DFT results

Ba3Ag2Zn4 in C2/m; BEEF-vdW; electronic DOS in a window of about ±0.2 eV centered on the Fermi energy 0.667 states/eV per atom
In4Ga3N7 in I-4m2, As_N (site 1 of 4), 7.14% As substitution; r2SCAN50; theoretical widest band gap in the vicinity of the Fermi level 2.905 eV; theoretical gap between the highest occupied and lowest unoccupied levels 2.905 eV
LaAuN in P4/nmm, v_Au[0], 24-atom host supercell; DFT-PBEsol; electronic DOS in a window of about ±0.4 eV centered on the Fermi energy 0.263 states/eV per atom
Pt2Ag5 in C2/m; WC; electronic DOS in a window of about ±0.2 eV centered on the Fermi energy 0.338 states/eV per atom
Be3ZnTe4 in P-43m, Ga_Be, sublattice concentration 1/12; WC; theoretical widest band gap in the vicinity of the Fermi level 1.206 eV; theoretical gap between the highest occupied and lowest unoccupied levels 0.000 eV
SrAg2SeTe in P3m1, neutral Sr vacancy, 30-atom cell; DFT-PBEsol; highest spin moment of any atom 0.003 μB
SbSeCl in P2_1/m, Se_Sb[0], 24-atom host supercell; DFT (LDA) (remark: doubtful: the moment doesn't fit the electron count, so bands are partly filled on this k-mesh); total spin magnetic moment of the cell 0.667 μB; highest spin moment of any atom 0.254 μB
ScBi2SbSe6 in Cm, sheet, 2 layers; rVV10 (remark: doubtful); E_vac − E_CBM 5.48 eV
SrRhNiGa2 in I-4m2, C_i[0], 25-atom host supercell; hybrid DFT (HSE06); electronic DOS in a window of about ±0.4 eV centered on the Fermi energy 0.327 states/eV per atom
Ti3Ge2 in P4/mbm, (100) surface, t_film = 10.1 Å; DFT-PBEsol; specific surface energy 2.48 J/m²
Mg2HgZnSe2S2 in C2; DFT-PBEsol; density 4.649 g/cm³; average nearest-neighbor distance ⟨d_NN⟩ 2.417 Å; unit-cell parameter a 12.74 Å; length of lattice vector b 5.806 Å; c 5.798 Å; angle β between the conventional lattice vectors a and c 116.7 °
MnNi5Zn6 in Immm; DFT-PBEsol; heat of formation -0.20 eV atom⁻¹